Simulation summary

scalar-relativistic ωB97M-V gives an isolated pair of neutral Zn and W atoms (lowest electronic state found, head-on collision, by centre-of-mass energy) (remark: not checked against measurements; lacks spin-orbit coupling, which matters here) a minimum internuclear distance at a collision energy of 1 eV of 2.104 Å, a minimum internuclear distance at a collision energy of 3 eV of 1.925 Å, a minimum internuclear distance at a collision energy of 10 eV of 1.659 Å, a minimum internuclear distance at a collision energy of 30 eV of 1.384 Å and a minimum internuclear distance at a collision energy of 100 eV of 1.104 Å.
scalar-relativistic Hartree-Fock gives an isolated pair of neutral Li and Al atoms (lowest electronic state found, head-on collision, by centre-of-mass energy) (remark: not checked against measurements) a minimum internuclear distance at a collision energy of 1 eV of 1.922 Å, a minimum internuclear distance at a collision energy of 3 eV of 1.585 Å, a minimum internuclear distance at a collision energy of 10 eV of 1.162 Å, a minimum internuclear distance at a collision energy of 30 eV of 0.837 Å, a minimum internuclear distance at a collision energy of 100 eV of 0.579 Å and a minimum internuclear distance at a collision energy of 300 eV of 0.3758 Å.
scalar-relativistic r²SCAN gives an isolated neutral Co–Lu atom pair (lowest state found, head-on (180° c.m. scattering), c.m. energies) (remark: not checked against measurements) a minimum internuclear distance at a collision energy of 300 eV of 0.834 Å, a minimum internuclear distance at a collision energy of 1000 eV of 0.633 Å and a minimum internuclear distance at a collision energy of 3000 eV of 0.4605 Å.
scalar-relativistic MP2 gives an isolated neutral B–Rb atom pair (lowest state found, head-on (180° c.m. scattering), c.m. energies) (remark: not checked against measurements) a minimum internuclear distance at a collision energy of 1000 eV of 0.3689 Å and a minimum internuclear distance at a collision energy of 3000 eV of 0.221 Å.
scalar-relativistic CCSD(T) gives an isolated neutral O–Co atom pair (lowest state found, head-on (180° c.m. scattering), c.m. energies) (remark: not checked against measurements) a minimum internuclear distance at a collision energy of 1000 eV of 0.3795 Å and a minimum internuclear distance at a collision energy of 3000 eV of 0.2362 Å.
scalar-relativistic r²SCAN predicts that an isolated neutral Rb–Sn atom pair (lowest state found, head-on (180° c.m. scattering), c.m. energies) (remark: not checked against measurements) has a minimum internuclear distance at a collision energy of 1000 eV of 0.687 Å and a minimum internuclear distance at a collision energy of 3000 eV of 0.4824 Å.
scalar-relativistic Hartree-Fock predicts that an isolated neutral O–Ca atom pair (lowest state found, head-on (180° c.m. scattering), c.m. energies) (remark: not checked against measurements) has a minimum internuclear distance at a collision energy of 3 eV of 1.423 Å, a minimum internuclear distance at a collision energy of 10 eV of 1.214 Å, a minimum internuclear distance at a collision energy of 30 eV of 0.981 Å, a minimum internuclear distance at a collision energy of 100 eV of 0.751 Å, a minimum internuclear distance at a collision energy of 300 eV of 0.562 Å and a minimum internuclear distance at a collision energy of 1000 eV of 0.3554 Å.
scalar-relativistic r²SCAN gives an isolated neutral Fe–Ru atom pair (lowest state found, head-on (180° c.m. scattering), c.m. energies) (remark: not checked against measurements) a minimum internuclear distance at a collision energy of 1000 eV of 0.599 Å and a minimum internuclear distance at a collision energy of 3000 eV of 0.4212 Å.
scalar-relativistic PBE0 gives an isolated neutral Na–Ge atom pair (lowest state found, head-on (180° c.m. scattering), c.m. energies) (remark: not checked against measurements) a minimum internuclear distance at a collision energy of 1000 eV of 0.4433 Å and a minimum internuclear distance at a collision energy of 3000 eV of 0.2921 Å.
scalar-relativistic MP2 predicts that an isolated pair of neutral Be and Se atoms (lowest electronic state found, head-on collision, by centre-of-mass energy) (remark: not checked against measurements) has a minimum internuclear distance at a collision energy of 1000 eV of 0.3188 Å and a minimum internuclear distance at a collision energy of 3000 eV of 0.1902 Å.
scalar-relativistic Hartree-Fock gives an isolated neutral S–Zn atom pair (lowest state found, head-on (180° c.m. scattering), c.m. energies) (remark: not checked against measurements) a minimum internuclear distance at a collision energy of 1000 eV of 0.4884 Å and a minimum internuclear distance at a collision energy of 3000 eV of 0.3252 Å.
scalar-relativistic PBE0 gives an isolated neutral Ni–Y atom pair (lowest state found, head-on (180° c.m. scattering), c.m. energies) (remark: not checked against measurements) a minimum internuclear distance at a collision energy of 1 eV of 1.669 Å, a minimum internuclear distance at a collision energy of 3 eV of 1.585 Å, a minimum internuclear distance at a collision energy of 10 eV of 1.428 Å, a minimum internuclear distance at a collision energy of 30 eV of 1.239 Å, a minimum internuclear distance at a collision energy of 100 eV of 1.005 Å and a minimum internuclear distance at a collision energy of 300 eV of 0.799 Å.
scalar-relativistic PBE0 gives an isolated pair of neutral Br and Pb atoms (lowest electronic state found, head-on collision, by centre-of-mass energy) (remark: not checked against measurements) a minimum internuclear distance at a collision energy of 300 eV of 0.964 Å, a minimum internuclear distance at a collision energy of 1000 eV of 0.715 Å and a minimum internuclear distance at a collision energy of 3000 eV of 0.520 Å.
scalar-relativistic PBE0 predicts that an isolated neutral As–Xe atom pair (lowest state found, head-on (180° c.m. scattering), c.m. energies) (remark: not checked against measurements) has a minimum internuclear distance at a collision energy of 1 eV of 2.729 Å, a minimum internuclear distance at a collision energy of 3 eV of 2.181 Å, a minimum internuclear distance at a collision energy of 10 eV of 1.824 Å, a minimum internuclear distance at a collision energy of 30 eV of 1.525 Å, a minimum internuclear distance at a collision energy of 100 eV of 1.196 Å and a minimum internuclear distance at a collision energy of 300 eV of 0.922 Å.
scalar-relativistic LDA gives an isolated neutral Zn–La atom pair (lowest state found, head-on (180° c.m. scattering), c.m. energies) (remark: not checked against measurements) a minimum internuclear distance at a collision energy of 1 eV of 2.132 Å, a minimum internuclear distance at a collision energy of 3 eV of 1.958 Å, a minimum internuclear distance at a collision energy of 10 eV of 1.687 Å, a minimum internuclear distance at a collision energy of 30 eV of 1.412 Å, a minimum internuclear distance at a collision energy of 100 eV of 1.116 Å and a minimum internuclear distance at a collision energy of 300 eV of 0.879 Å.
scalar-relativistic ωB97M-V predicts that an isolated neutral Na–Cu atom pair (lowest state found, head-on (180° c.m. scattering), c.m. energies) (remark: not checked against measurements) has a minimum internuclear distance at a collision energy of 1 eV of 1.724 Å, a minimum internuclear distance at a collision energy of 3 eV of 1.573 Å, a minimum internuclear distance at a collision energy of 10 eV of 1.332 Å, a minimum internuclear distance at a collision energy of 30 eV of 1.101 Å, a minimum internuclear distance at a collision energy of 100 eV of 0.860 Å and a minimum internuclear distance at a collision energy of 300 eV of 0.634 Å.
scalar-relativistic Hartree-Fock gives an isolated neutral Se–La atom pair (lowest state found, head-on (180° c.m. scattering), c.m. energies) (remark: not checked against measurements) a minimum internuclear distance at a collision energy of 1000 eV of 0.685 Å and a minimum internuclear distance at a collision energy of 3000 eV of 0.4817 Å.
scalar-relativistic ωB97M-V predicts that an isolated neutral Mo–Lu atom pair (lowest state found, head-on (180° c.m. scattering), c.m. energies) (remark: not checked against measurements) has a minimum internuclear distance at a collision energy of 1000 eV of 0.699 Å and a minimum internuclear distance at a collision energy of 3000 eV of 0.518 Å.
scalar-relativistic Hartree-Fock gives an isolated pair of neutral Hg and Bi atoms (lowest electronic state found, head-on collision, by centre-of-mass energy) (remark: not checked against measurements) a minimum internuclear distance at a collision energy of 300 eV of 1.086 Å, a minimum internuclear distance at a collision energy of 1000 eV of 0.820 Å and a minimum internuclear distance at a collision energy of 3000 eV of 0.611 Å.
scalar-relativistic r²SCAN predicts that an isolated neutral Cs–Pb atom pair (lowest state found, head-on (180° c.m. scattering), c.m. energies) (remark: not checked against measurements; lacks spin-orbit coupling, which matters here) has a minimum internuclear distance at a collision energy of 1 eV of 2.532 Å, a minimum internuclear distance at a collision energy of 3 eV of 2.316 Å, a minimum internuclear distance at a collision energy of 10 eV of 2.002 Å, a minimum internuclear distance at a collision energy of 30 eV of 1.686 Å and a minimum internuclear distance at a collision energy of 100 eV of 1.343 Å.
scalar-relativistic ωB97M-V gives an isolated pair of neutral Y and Sn atoms (lowest electronic state found, head-on collision, by centre-of-mass energy) (remark: not checked against measurements) a minimum internuclear distance at a collision energy of 1000 eV of 0.696 Å and a minimum internuclear distance at a collision energy of 3000 eV of 0.490 Å.
scalar-relativistic Hartree-Fock gives an isolated neutral Cl–Kr atom pair (lowest state found, head-on (180° c.m. scattering), c.m. energies) (remark: not checked against measurements) a minimum internuclear distance at a collision energy of 1000 eV of 0.531 Å and a minimum internuclear distance at a collision energy of 3000 eV of 0.3549 Å.
scalar-relativistic PBE0 predicts that an isolated neutral Ca–Re atom pair (lowest state found, head-on (180° c.m. scattering), c.m. energies) (remark: not checked against measurements; lacks spin-orbit coupling, which matters here) has a minimum internuclear distance at a collision energy of 1 eV of 2.002 Å, a minimum internuclear distance at a collision energy of 3 eV of 1.806 Å, a minimum internuclear distance at a collision energy of 10 eV of 1.565 Å, a minimum internuclear distance at a collision energy of 30 eV of 1.336 Å and a minimum internuclear distance at a collision energy of 100 eV of 1.071 Å.
scalar-relativistic LDA predicts that an isolated pair of neutral H and Cs atoms (lowest electronic state found, head-on collision, by centre-of-mass energy) (remark: not checked against measurements) has a minimum internuclear distance at a collision energy of 1000 eV of 0.2138 Å and a minimum internuclear distance at a collision energy of 3000 eV of 0.1138 Å.
scalar-relativistic LDA gives an isolated neutral Lu–Tl atom pair (lowest state found, head-on (180° c.m. scattering), c.m. energies) (remark: not checked against measurements; lacks spin-orbit coupling, which matters here) a minimum internuclear distance at a collision energy of 1 eV of 2.153 Å, a minimum internuclear distance at a collision energy of 3 eV of 2.034 Å, a minimum internuclear distance at a collision energy of 10 eV of 1.812 Å, a minimum internuclear distance at a collision energy of 30 eV of 1.556 Å and a minimum internuclear distance at a collision energy of 100 eV of 1.262 Å.
scalar-relativistic LDA predicts that an isolated pair of neutral Nb and Re atoms (lowest electronic state found, head-on collision, by centre-of-mass energy) (remark: not checked against measurements) has a minimum internuclear distance at a collision energy of 300 eV of 0.936 Å, a minimum internuclear distance at a collision energy of 1000 eV of 0.709 Å and a minimum internuclear distance at a collision energy of 3000 eV of 0.522 Å.
scalar-relativistic LDA predicts that an isolated neutral Rh–Cd atom pair (lowest state found, head-on (180° c.m. scattering), c.m. energies) (remark: not checked against measurements) has a minimum internuclear distance at a collision energy of 1 eV of 1.968 Å, a minimum internuclear distance at a collision energy of 3 eV of 1.866 Å, a minimum internuclear distance at a collision energy of 10 eV of 1.679 Å, a minimum internuclear distance at a collision energy of 30 eV of 1.458 Å, a minimum internuclear distance at a collision energy of 100 eV of 1.188 Å and a minimum internuclear distance at a collision energy of 300 eV of 0.937 Å.
scalar-relativistic MP2 gives an isolated neutral Lu–Os atom pair (lowest state found, head-on (180° c.m. scattering), c.m. energies) (remark: not checked against measurements; lacks spin-orbit coupling, which matters here; less sure, as one determinant describes the pair poorly; far from CCSD(T), as second order isn't enough) a minimum internuclear distance at a collision energy of 1 eV of 1.716 Å and a minimum internuclear distance at a collision energy of 3 eV of 1.660 Å.
scalar-relativistic MP2 predicts that an isolated neutral In–Ir atom pair (lowest state found, head-on (180° c.m. scattering), c.m. energies) (remark: not checked against measurements; lacks spin-orbit coupling, which matters here) has a minimum internuclear distance at a collision energy of 1 eV of 1.943 Å, a minimum internuclear distance at a collision energy of 3 eV of 1.868 Å, a minimum internuclear distance at a collision energy of 10 eV of 1.710 Å, a minimum internuclear distance at a collision energy of 30 eV of 1.505 Å and a minimum internuclear distance at a collision energy of 100 eV of 1.243 Å.
scalar-relativistic MP2 predicts that an isolated neutral Cr–Mo atom pair (lowest state found, head-on (180° c.m. scattering), c.m. energies) (remark: not checked against measurements; less sure, as one determinant describes the pair poorly; far from CCSD(T), as second order isn't enough) has a minimum internuclear distance at a collision energy of 1 eV of 1.366 Å, a minimum internuclear distance at a collision energy of 3 eV of 1.345 Å, a minimum internuclear distance at a collision energy of 10 eV of 1.287 Å and a minimum internuclear distance at a collision energy of 30 eV of 1.173 Å.
scalar-relativistic CCSD(T) predicts that an isolated neutral Si–Tl atom pair (lowest state found, head-on (180° c.m. scattering), c.m. energies) (remark: not checked against measurements; lacks spin-orbit coupling, which matters here) has a minimum internuclear distance at a collision energy of 1 eV of 1.967 Å, a minimum internuclear distance at a collision energy of 3 eV of 1.830 Å, a minimum internuclear distance at a collision energy of 10 eV of 1.605 Å, a minimum internuclear distance at a collision energy of 30 eV of 1.353 Å and a minimum internuclear distance at a collision energy of 100 eV of 1.070 Å.
scalar-relativistic Hartree-Fock predicts that an isolated neutral La–W atom pair (lowest state found, head-on (180° c.m. scattering), c.m. energies) (remark: not checked against measurements; lacks spin-orbit coupling, which matters here) has a minimum internuclear distance at a collision energy of 3 eV of 2.065 Å, a minimum internuclear distance at a collision energy of 10 eV of 1.788 Å, a minimum internuclear distance at a collision energy of 30 eV of 1.546 Å, a minimum internuclear distance at a collision energy of 100 eV of 1.268 Å and a minimum internuclear distance at a collision energy of 300 eV of 1.016 Å.